First-principles data

[HSEsol] monoclinic HfO2 (space group P21/c), lithium–lutetium complex (Li_i–Lu_Hf), in its lowest form at each charge (remark: not checked against measurements): relaxation volume ΔV_rel of the +1 charge state, Fermi energy at the valence band edge = 7.2 Å³, relaxation volume at charge +1, Fermi level at the bottom of the conduction band = 9.1 Å³
[r2SCAN+rVV10//rev-vdW-DF2] the reaction HI* → H* + I* on Al-terminated θ-CuAl2(001) precovered with 6.8 I per nm², 1.46 nm² cell (remark: the same calculation in rev-vdW-DF2 missed its lab check on clean surfaces' barriers; the surface itself rearranges; the barrier may be too low, as DFT didn't follow the whole path): forward activation barrier from the adsorbed reactant = 0.75 eV, reverse activation barrier from the separately adsorbed products = 1.10 eV, E_TS − E(gas-phase reactant) = 0.47 eV
[optB86b-vdW on r2SCAN geometries] TaC (space group Fm-3m), gallium-for-tantalum substitution (GaTa) (remark: not checked against measurements): Ga impurity formation energy, referenced to bulk Ga and bulk Ta = 3.88 eV
[HISS] Mo_Al near the interface of monolayer MoS2 capped with amorphous Al2O3, 5.0 Å into the amorphous Al2O3 from interface 1, at a site bonded to 4 O, Fermi level at the VBM of monolayer MoS2, against bcc Mo and fcc Al (remark: one site in one model; includes a wider rearrangement of the stack; not converged with the cell's size; a hybrid's energy for a metal is a doubtful reference; not checked against measurements): formation energy of the defect with charge q = +3 = 1.28 eV, formation energy of the defect with charge q = +1 = 2.07 eV
[DD-RSH-CAM] rhombohedral YOF (space group R-3m), Br on O's site: nearest-neighbour distance d_NN of Br (neighbour: Y), charge +1 = 2.61 Å, displacement of Br from the lattice site in charge state +1 = 0.45 Å, nearest-neighbour distance d_NN of Br (neighbour: Y), charge 0 = 2.64 Å, displacement of Br from the lattice site in charge state 0 = 0.46 Å, nearest-neighbour distance d_NN of Br (neighbour: Y), charge -1 = 2.64 Å, displacement of Br from the lattice site in charge state -1 = 0.48 Å
[r2SCAN meta-GGA] baddeleyite (ZrO2), titanium–carbon complex (TiZr–CO), charge -2, on the O site with 4 Zr at 2.15 to 2.27 Å (remark: such values missed their lab check): initial-state O 1s BE shift vs. pristine bulk (one atom at 3.2 Å from the defect center, lower-valued of 2 distinct environments there) = -0.74 eV, initial-state ΔE_B(O 1s) w.r.t. perfect crystal (one atom at r = 3.2 Å from defect center, higher-valued of 2 site types at this r) = -0.68 eV, O 1s initial-state CLS (binding-energy scale, perfect-crystal reference) of one atom at a distance of 3.4 Å from the defect centre = -0.32 eV, O 1s initial-state CLS (binding-energy scale, perfect-crystal reference) of one atom at a distance of 3.5 Å from the defect centre = -0.39 eV
[transition-state theory on r2SCAN on r2SCAN+rVV10 geometries] GeSe2 (amorphous), one He atom (remark: not checked against measurements; a learned potential made the glass; uncertain by an order of magnitude or more; a real film may be far more permeable): lg P at 25 °C (permeability P in mol/(m·s·Pa), dilute permeant, median over 5 cells) = -18.9, lg P at 200 °C (permeability P in mol/(m·s·Pa), dilute permeant, median over 5 cells) = -16.8, lg P at 400 °C (permeability P in mol/(m·s·Pa), dilute permeant, median over 5 cells) = -15.7
[r2SCAN meta-GGA] W2C (space group P-31m), Os migration by the vacancy mechanism, on W's site, paired with a vacancy of W (remark: this method missed its lab check): E_a for diffusion at constant c_v = 2.48 eV
[r2SCAN+rVV10] short-circuited ZrN(111)/wz-Al0.75Y0.25N(0001)/ZrN(111) heterostructure with each electrode terminated by its Zr plane, 8 cation planes thick, ordered alloy with zigzag chains of the rarer cation, rock-salt ZrN strained to fit the film, abrupt single-domain model, planes counted from the interface that the polarization points away from (remark: not checked against measurements): g(E_F) for cation layer 1 = 0.11 per eV per cation, g(E_F) for cation layer 2 = 0.013 per eV per cation, g(E_F) for cation layer 3 = 0.0020 per eV per cation, g(E_F) for cation layer 4 = 0.00022 per eV per cation, g(E_F) for cation layer 5 = 0.00014 per eV per cation, g(E_F) for cation layer 6 = 0.0011 per eV per cation
[rev-vdW-DF2] 3-atom Ni nucleus on H-terminated Si(111) (1 H per top Si), lowest form found, including any reaction with the surface (remark: the same calculation in r2SCAN+rVV10 missed its lab check; an atom lies within the surface; it reacts with the surface, and a lower structure may well be missing): E_f/atom, referenced to the bulk metal = 0.69 eV
[DFT (PBEsol)] clean Ir(111), band of the umbrella of CH3 bonded to Si (3 modes per cell) at the reacting site after the step SiHMe3 → SiMe3* + H*, 1.0 nm² cell (remark: such values missed their lab check in r2SCAN+rVV10; the product may have lower forms): intensity-weighted band center in the harmonic approximation = 1197 cm^-1
[DFT (PBEsol)] amorphous SiO2 with a surface OH density of 4.1 nm⁻², band of the O-H stretch of weakly hydrogen-bonded OH bonded to Si (one mode per cell) at the reacting site before the step O-H* + (O)2Hf(C5H5)(NMe2)* → (O)3Hf(C5H5)* + HNMe2 (earlier: HfCp(NMe2)3 binds at O-H and loses NMe2 as HNMe2, then the grafted group loses NMe2 as HNMe2 to another O-H), 1.5 nm² cell (remark: not checked against measurements; one small patch, and a learned potential made the glass): infrared intensity I_⊥ (per cell, field perpendicular to the surface plane) = 0.0 km/mol
[r2SCAN on HSE06 geometries] beta-Si3N4 (space group P63/m), B on Si's site next to Si on N's site, charge +1, spin 1/2, on the N site with 3 Si at a mean 1.73 Å, about C1 symmetry, nucleus: Si with 4 N at 1.72 to 1.75 Å, 4.04 Å from the atom with the most spin (remark: the isotropic part lacks core polarization): ²⁹Si isotropic hyperfine coupling constant = -21.1 MHz, ²⁹Si anisotropic hyperfine parameter b (with A∥ = a + 2b) = -2.12 MHz
[transition-state theory on RPBE with PBEsol's prefactor] single Co adatom on Cu(111) with 0.25 ML Cr substituted into the top layer (remark: not checked against measurements; functionals disagree on its spin; the added element's arrangement is assumed; only a scale, as the barrier is under 3 kT): single-path hopping rate in the most favourable direction at 400 °C = 7.4e+10 s⁻¹
[RPBE ΔSCF on r2SCAN+rVV10 geometries] bare Co(0001), C atom (bonded to H and 2 C, and to 2 Co of the surface; one of 2 alike) of intact adsorbed RuCp2, coverage 1.19 per nm² (remark: not checked against measurements; partly dissociated, with a bond stretched by over 18%; at best metastable, as a reacted form is lower): vacuum-referenced C 1s binding-energy shift (work function of the adsorbate-free surface added) vs. C bonded to H, 2 C and Ru in gas-phase bis(cyclopentadienyl)ruthenium = -0.93 eV
[RPBE] trivalent silicon defect bonded to two Si atoms and one O atom near the interface of La-doped HfO2/SiO2 on Si(001), 0.5 Å into the Si from interface 1, the upper (001) face of Si against SiO2, total charge 0, reaction: Si• + H2 → Si-H + H (remark: one path at one site in one model; may include a change elsewhere in the stack; the same calculation in HSE06 missed its lab check): total-energy change from separated reactants to separated products = 1.11 eV